Simulation summary

Formula & Space group & Case & Method & Remark & Result & experiment \\
\hline
InGaAl2N4 & Pm & Ge substituting for Al (site 2 of 2), 25% Ge & PBEsol & - & cell length a 5.298 Å; b-axis lattice constant 3.234 Å; unit cell dimension c 5.660 Å; average distance from the impurity site to the 4 nearest atoms 1.931 Å; relative change in volume per atom 2.548 % & - \\
ordered Sn0.5Si0.5O2 & P-421m & - & PBE & - & enthalpy of formation -1.96 eV/atom & - \\
SrTaNO2 & C2/m & neutral missing Ta atom (site 2 of 3), 40-atom simulation cell & PBEsol & - & mean outward NN displacement Δr around the defect 0.130 Å; maximum host-atom displacement 0.284 Å & - \\
Ta2WSi6 & C222 & - & PBE & doubtful: it includes the strain energy of another functional's geometry & enthalpy of formation -0.40 eV/atom & - \\
Fe2Ni(010) slab & Immm & film 6.8 angstroms in thickness & PBEsol & - & magnetization M 2.03 Bohr magnetons per atom & - \\
CoAl2(001) slab & I4/mmm & film 12.4 angstroms in thickness & PBE & - & calculated band gap E_g 0.00 eV & - \\
TlTaS3 & Pnma & - & PBEsol & doubtful: it includes the strain energy of another functional's geometry & enthalpy of formation -0.88 eV/atom & - \\
FeCoNi2 & Pmmm & - & PBEsol & - & V/N 10.6 Å^3/atom & - \\
TaSiC2 & P3m1 & Ga substituting for Si (site 3 of 3), 1-in-9 replacement & optB86b-vdW & - & N(E) within ~0.4 eV of E_F 0.251 states/eV per atom & - \\
Sr3AlN3(0001) slab & P63/m & film 5.3 angstroms in thickness & PBEsol & - & VBM depth below vacuum 3.27 eV & - \\
YScPb & I4/mmm & - & PBE & - & N(E) within ~0.2 eV of E_F 1.335 states/eV per atom & - \\
ordered Hf0.5Zr0.5N & P-3m1 & - & LDA & - & N(E) within ~0.4 eV of E_F 0.320 states/eV per atom & - \\
ordered W0.5Mo0.5Se2 & P-3m1 & neutral missing Mo atom, 36-atom simulation cell & PBE+D3(BJ) & - & mean outward NN displacement Δr around the defect -0.022 Å; maximum host-atom displacement 0.034 Å & - \\
6R-calcium digermanide(11-20) slab & - & film 8.0 angstroms in thickness & HSE06 & - & work function φ 3.62 eV & - \\
NiSi (nickel monosilicide) & - & slab model of the (010) surface, ca. 10 Å thick, outermost nickel exchanged for palladium & PBEsol & - & calculated band gap E_g 0.00 eV & - \\
ordered Mg0.5Zn0.5O(110) slab & P4/mmm & film 8.5 angstroms in thickness & HSE03 & - & VBM depth below vacuum 5.40 eV & - \\
ordered Sr0.5Ca0.5F2 & P4/mmm & neutral missing Sr atom, 48-atom simulation cell & HSE06 & - & calculated max. energy gap near E_F 8.357 eV; calculated gap between the highest occupied and lowest unoccupied levels 0.357 eV; net magnetic moment of the simulation cell (spin only) 2 μB; largest on-site spin moment 0.227 μB & - \\
Mg5HgSTe3Se2 & Cm & - & PBE & doubtful: it includes the strain energy of another functional's geometry & enthalpy of mixing ΔH_mix from the Cm end members Mg5HgSTe5 and Mg5HgSSe5 13.12 meV/atom & - \\
BaO2 (barium peroxide) & Immm & neutral missing Ba atom, O-rich chemical potentials, 24 atoms per supercell, biaxial ε_∥ = -1.6% in (100) & PBE & doubtful: it includes the strain energy of another functional's geometry & formation enthalpy 0.58 eV & - \\
Mn2FeNi & P4mm & (110) surface, 3.5 Å film & PBEsol & - & N(E) within ~0.2 eV of E_F 0.892 states/eV per atom; spin polarization ratio near the Fermi energy -35.40 %; largest on-site spin moment 3.413 μB & - \\
2H-tin disulfide & P-3m1 & two-dimensional (2D) nanosheet, 1L & PBE0@PBE & - & VBM depth below vacuum 7.69 eV & SnS2 (P-3m1): ionisation energy = 6.54 eV \\
ordered MgBr0.5Cl1.5 & Cm & - & RPBE+D3 & - & conduction-band effective mass 0.44 m₀ & - \\
SnGe2S3Se3 & P31m & two-dimensional (2D) nanosheet, 1L & PET-MAD-S 1.6+D3(BJ) (machine-learned potential) & - & cleavage energy E_cl 0.33 J/m2 & - \\
In3Cu5O4 & P2 & neutral In self-interstitial, relative to the pure elements, supercell of 24 atoms & PBE & - & formation enthalpy 0.35 eV & - \\